{"compound": "CaTi2O4", "space_group": "Cmcm", "method": "LDA", "DOS within ~0.4 eV of E_F [states/eV per atom]": 0.423}